DFT results

HSE06 hybrid DFT run on BiZrO4 (P-1) finished: theoretical lowest direct bandgap = 2.11 eV